Simulation summary

tetragonal MgLi6Te4 [No. 115]
functional: r²SCAN
theoretical density: 3.49 g/cc
energy relative to competing phases: 26 meV per atom
crystal binding energy relative to isolated atoms: 2.99 eV atom⁻¹

trigonal Zn3CdO4 [No. 156], substitutional lithium impurity at the zinc site
functional: the study of a defect (r²SCAN, against HSE06's band edges, with one trapped carrier's self-interaction removed)
E_form (mid-gap Fermi level, growth conditions favoring the defect): 0.79 eV

hexagonal Ga5In3Zn8O20 [No. 194]
functional: r²SCAN
high-frequency dielectric constant ε_∞ (r2SCAN): 4.08

Ba3Al3TaSi2O14 [P321], interstitial H
functional: derived from the study of a defect (r²SCAN, against HSE06's band edges), and from the study of self-trapping (r²SCAN, with the carrier's self-interaction removed)
reaction energy for replacement of a hole by a proton: -1.10 eV

monoclinic Ti5CrN6 [No. 12]
functional: r²SCAN
modulus of elasticity in shear: 198 GPa
elastic modulus: 484 GPa

cubic Co2Zr4C [No. 227]
functional: r²SCAN, with faces that a learned potential relaxed and DFT didn't
energy of formation of a 5 nm nanocrystal based on surface slabs optimised with an ML potential instead of DFT: -0.084 eV atom⁻¹

cubic MnSr2GeO6 [No. 225]
functional: r²SCAN+rVV10
modulus of elasticity in shear: 134 GPa
elastic modulus: 329 GPa

tetragonal ScYSi [No. 139]
functional: r²SCAN
modulus of elasticity in shear: 56 GPa
elastic modulus: 135 GPa

Ti5N6 [Cmc21]
functional: r²SCAN
formation enthalpy: -1.70 eV atom⁻¹

ScRhGe [P-62m]
functional: r²SCAN
modulus of elasticity in shear: 52 GPa
elastic modulus: 138 GPa

tetragonal Al2BiSe4 [No. 126]
functional: r²SCAN+rVV10
formation enthalpy: -0.85 eV atom⁻¹

orthorhombic cesium tetrathioantimonate [No. 62]
functional: HSE
calculated lowest direct bandgap: 3.41 eV
bandgap calculated with spin–orbit coupling (SOC): 3.41 eV

KBa2MgMn4As5 [P4mm]
functional: r²SCAN+rVV10
volume: 23.6 Å³ per atom

(001)-oriented orthorhombic Ti2GeSe surface [No. 51]
functional: r²SCAN
remark: on the Ge side of (001), next to Ti
kinetic barrier to dissociation of surface-bound H2 with the r2SCAN meta-GGA: 0.27 eV
r2SCAN saddle-point energy for H2 dissociation: -0.05 eV

TbCrSi [Pnma], (013) surface
functional: r²SCAN
vacuum work function: 3.56 eV

SrMnSeO6 [P312]
functional: r²SCAN+U
formation enthalpy: -1.83 eV atom⁻¹